| Crystal | Space group | Case | Method | Remark | Conduction-band effective mass [m₀] |
|---|---|---|---|---|---|
| Al2B2GaN5 | Cm, no. 8 | ε_[001] = +2%, uniaxial | LDA | - | 0.41 |
| Si3GeO8 | Pmmm | +1.5% uniaxial strain along [100] | GLLB-SC | - | 0.47 |
| BGaN2 | Pmm2, no. 25 | - | vdW-DF | - | 0.52 |
| MgO5Zn4 | R3m, no. 160 | (0001)-plane biaxial strain: +0.5% | PBEsol | - | 0.17 |
| PbS2O5 | P21/c | +3% biaxial strain in the (001) plane, other dimensions held | TPSS | doubtful | 1.56 |
| As2Ga3InP2 | Pmm2, no. 25 | (001)-plane biaxial strain: +0.5% | GLLB-SC | - | 0.07 |
| In2N5Sc3 | R-3m, no. 166 | - | vdW-DF-C09 | - | 0.37 |
| As3O14PSi2 | P1, no. 1 | (001)-plane biaxial strain: -1% | PBEsol | - | 0.51 |